First-principles data

The (010) surface of monoclinic Sr₂FeNbO₆ (strontium iron niobate) (P2₁/c) (5.6 Å thin film) was studied in HISS (remark: not the ground state), where its ionization potential equals 5.65 eV.

UAuSb2 (P4/nmm) was studied in r2SCAN, where its density of states within about 0.4 eV of the Fermi energy equals 0.780 states/eV per atom and its maximum spin magnetic moment on a single atom equals 2.422 μ_B.

Within GAM, neutral V_Pt in a sheet of AcPtI (supercell size: 24 atoms, reference: pure elements) (remark: doubtful: it includes the strain energy of another functional's geometry) is found to have a ΔE_f of 0.35 eV.

Ge_Ga in trigonal Nb₆CrGa₂ (P31m) (substitution level 1/6) was studied in r2SCAN+SOC, where its density of states within about 0.4 eV of the Fermi energy equals 0.758 states/eV per atom.

orthorhombic Mg₅In₆Al (Immm) was studied in r2SCAN, where its V/N equals 22.4 A^3/atom.

Within vdW-DF3-opt2, the (100) surface of tetragonal MgTaGe (P4/nmm) (11.9 Å thin film) is found to have a vacuum work function of 4.38 eV.

Within HSE06, P substituting for Te (site 2 of 2) in Zn5Te2SSe2 (P1) (25% P) is found to have a calculated largest gap near E_F of 2.358 eV and a calculated electronic gap between occupied and empty levels of 0.000 eV.

Within PBEsol+DMFT, tetragonal Y₂NiN₂ (I4/mmm) is found to have a max. long-lived d moment (PM state) of 0.000 μ_B, a largest instantaneous d-electron local moment of 0.873 μ_B and a quasiparticle mass renormalisation of 1.085.

Within r2SCAN, neutral V_Zr (12-fold site) in monoclinic Zr₈N₂O (C2/m) (supercell size: 33 atoms, reference: pure elements) is found to have a ΔE_f of 2.83 eV.

Neutral Pt_Ag in tetragonal ZrPt₆Ag (P4/mmm) (32 atoms per supercell) was studied in HSE06, where its density of states within about 0.4 eV of the Fermi energy equals 0.633 states/eV per atom.

Ta_Te in orthorhombic Ag₂TeSe₄ (Pbam) (substitution level 1/4) was studied in MACE-MPA-0 (machine-learned potential), where its substitution energy E_sub equals -2.11 eV.

Neutral Cdᵢ in orthorhombic BaCaCdSb₂ (Cmc2₁) (30 atoms per supercell) was studied in r2SCAN, where its largest host-atom relaxation distance equals 0.170 Å.

Cr_Mg in zinc blende magnesium selenide (F4̄3m) (dopant: Cr, 12.5%) was studied in mBJ, where its cell spin magnetic moment equals 4 μ_B and its maximum spin magnetic moment on a single atom equals 3.694 μ_B.

Within r2SCAN, Si5Ge3C2 (Cm) is found to have a density of states within about 0.4 eV of the Fermi energy of 0.061 states/eV per atom.

Within DD-RSH-CAM, Re_Nb in T-yttrium orthoniobate (substitution level 1/8) is found to have a calculated electronic gap between occupied and empty levels of 4.151 eV, a cell spin magnetic moment of 2 μ_B and a maximum spin magnetic moment on a single atom of 1.063 μ_B.

Within r2SCAN+D3(BJ), a sheet of SrMg2I6 (C2/m) (2 layers) is found to have a cleavage energy E_cl of 0.17 J m-2.